Q: What does DFT-r2SCAN give for orthorhombic CdInBr3 in No. 63?
A: The r2SCAN-calculated ε_inf is 4.94.

Q: What does r2SCAN+rVV10 give for rhombohedral CsLaCd2S4 in No. 166?
A: The D_calc is 4.53 g/cm³, the formation energy with respect to competing phases is 45 meV/atom and the cohesive energy (E_coh) is 3.95 eV per atom.

Task: estimate the DFT-PBE result for orthorhombic TaV2B4 in No. 71.
Answer: incompressibility 285 GPa

Q: What does r2SCAN+U give for triclinic LiCrB2O5 in No. 2?
A: The maximum on-site magnetic moment is 2.38 μ_B, the magnetization is 0.00 T and the energy of the lowest non-ferromagnetic order relative to the ferromagnetic state is -3 meV per magnetic atom.

Task: estimate the DFT-PBE result for monoclinic LaWOs3B4 in No. 7.
Answer: formation energy from the elements -0.3 eV per atom

Q: What does DFT (LDA) give for rhombohedral Zn7Ga6 in No. 148?
A: The D_calc is 7.34 g/cm³ and the N(E_F) is 0.32 per eV per atom.

Task: estimate the PBE force theorem, Monte Carlo result for L12-ordered Fe3Pt (transition: Curie).
Answer: T_C from force-theorem J_ij 764 K
When it is measured, the Curie temperature is 353 K (L1_2, single crystal, degree of order S = 0.57).

Q: What does r2SCAN+U give for MnSeO3 in R-3?
A: The formation energy from the elements is -1.4 eV per atom.
Experiment gives MnSeO3 (amorphous) a formation enthalpy of -165.9 kcal/mol (298 K, solution calorimetry).

Task: estimate the DFT-r2SCAN result for monoclinic AcCuS2 in No. 14.
Answer: D_calc 6.43 g/cm³, formation energy with respect to competing phases 15 meV/atom and cohesive energy (E_coh) 5.02 eV per atom

Q: What does DFT-r2SCAN give for cubic Ba2GdWO6 in No. 225?
A: The incompressibility is 150 GPa.

Task: estimate the DFT-PBE result for monoclinic CsPbLuF6 in No. 4.
Answer: computed direct gap E_g^dir 4.91 eV

Task: estimate the DFT-r2SCAN result for orthorhombic KLi2AuO2 in No. 58.
Answer: D_calc 5.59 g/cm³, formation energy with respect to competing phases 62 meV/atom and cohesive energy (E_coh) 3.59 eV per atom

Task: estimate the DFT-r2SCAN result for Mn4BeB3 in Pm.
Answer: D_calc 6.22 g/cm³, formation energy with respect to competing phases 58 meV/atom, cohesive energy (E_coh) 4.75 eV per atom and N(E_F) 0.35 per eV per atom

Task: estimate the PBE linear response, mean field result for cubic LiMnNiSi in No. 216 (transition: Curie).
Answer: T_C^MFA (linear response) 1255 K

Q: What does DFT-HSE06 give for trigonal LaZrSbO6 in No. 149?
A: The computed band gap is 5.1 eV.

Task: estimate the DFT-PBE result for cubic LiCo2Ga in No. 225.
Answer: magnetization M 0.3 μB per atom

Task: estimate the DFT-r2SCAN result for double perovskite Cs2NaScF6 (spin-restricted).
Answer: shear modulus μ 22 GPa and elastic modulus (E) 55 GPa

Q: What does DFT-r2SCAN give for SrZnAs2 in Pnma?
A: The formation energy from the elements is -0.8 eV per atom.

Task: estimate the r2SCAN linear response result for orthorhombic CsFeSnSe3 in No. 69.
Answer: width of the magnon spectrum calculated by linear response 186 meV, paramagnetic Curie temperature θ_p from linear-response theory -1654 K and magnon velocity from linear response 82.6 km s⁻¹

Q: What does r2SCAN+rVV10 give for rhombohedral ScInTe2 in No. 166?
A: The incompressibility is 37 GPa.

Q: What does DFT-PBE give for tetragonal MgIn3 in No. 139?
A: The incompressibility is 37 GPa.

Q: What does DFT-r2SCAN give for hexagonal CaHgZn in No. 194?
A: The average volume per atom is 23 Å³/atom.

Task: estimate the r2SCAN+U result for tetragonal NaMn4O8 in No. 76 (element: Na).
Answer: average voltage for complete sodium deintercalation 3.13 V

Q: What does r2SCAN+rVV10 give for rhombohedral Cs6OCl4 in No. 167?
A: The D_calc is 3.86 g/cm³, the formation energy with respect to competing phases is 7 meV/atom and the cohesive energy (E_coh) is 3.19 eV per atom.

Task: estimate the DFT-r2SCAN result for rhombohedral Co2Cr9S16 in No. 160.
Answer: D_calc 3.76 g/cm³, formation energy with respect to competing phases 46 meV/atom, cohesive energy (E_coh) 4.19 eV per atom and N(E_F) 0.10 per eV per atom

Q: What does DFT-r2SCAN give for orthorhombic NaPrMn2O6 in No. 65 (remark: 4f moments left out)?
A: The maximum on-site magnetic moment is 2.37 μ_B, the magnetization is 0.00 T and the energy of the lowest non-ferromagnetic order relative to the ferromagnetic state is -99 meV per magnetic atom.

Q: What does DFT-PBE give for cubic Laves phase SrAl2?
A: The formation energy from the elements is -0.3 eV per atom.

Q: What does DFT-r2SCAN give for orthorhombic Rb2Au2Ga in No. 63?
A: The average volume per atom is 33 Å³/atom.

Task: estimate the DFT-PBE result for tetragonal CsCr2OF5 in No. 109.
Answer: average volume per atom 15 Å³/atom

Q: What does DFT-r2SCAN give for hexagonal ThNiSi in No. 194?
A: The incompressibility is 128 GPa.

Task: estimate the r2SCAN+U result for trigonal LiMnCrF6 in No. 163.
Answer: formation energy from the elements -3.1 eV per atom

Q: What does r2SCAN+rVV10 give for monoclinic ordered HfSe1.5S1.5 in No. 6?
A: The average volume per atom is 22 Å³/atom.